We ran harmonic transition-state theory on r2SCAN+rVV10//rev-vdW-DF2 on HCOOH* → COOH* + H* on Ru(10-15) at a DMPD precoverage of 1.2 nm⁻² (1.69 nm² cell, dmpd: 2,4-dimethylpentadienyl) (remark: the same calculation in rev-vdW-DF2 missed its lab check on clean surfaces' barriers; any barrier to entering the layer is left out) and found that its log₁₀ of the reaction probability per gas-surface collision at 300 °C, without blocking by the layer is 0.0.